Computed values

Zr2RuGa3 (10-10) surface [P6_3/mmc, No. 194], 13.5-Å-thick slab / r²SCAN / work function: 3.66 eV
CaScZnGa (110) surface [F-43m, No. 216], 9.7-Å-thick slab / GGA-PBEsol / work function: 3.32 eV
Co4Pt (110) surface [I4/m, No. 87], 4.0-Å-thick slab / HSE / work function: 4.01 eV
Zr2AgAl2 (100) surface [P4/mbm, No. 127], 16.6-Å-thick slab / r²SCAN / work function: 3.79 eV
Mg4Pt2Ga3 (110) surface [C2/m, No. 12], 8.1-Å-thick slab / r2SCAN+D3(BJ)-ATM / work function: 3.74 eV
HfNb2Sn (100) surface [P2_1/m, No. 11], 8.5-Å-thick slab / HSE12 / work function: 3.83 eV
Ti2RuSi2 [P4/mbm], (100) surface, 9.2 Å film / HSE / work function: 4.37 eV
GaAlAsSb (010) surface [Cm, No. 8], 8.0-Å-thick slab / HSE03 / work function: 4.68 eV